crystal	space group	theory	magnetic moment per atom [μB per atom]
chalcopyrite CuBSe2	-	r²SCAN	0.00
Na2AuSb	Cmcm	r²SCAN	0.00